DFT results

[r²SCAN] In5IrSr (P4/mmm): distance between the nearest iridium and indium atoms = 2.78 Å, In–In nearest-neighbor distance = 2.94 Å, distance between the nearest strontium and indium atoms = 3.34 Å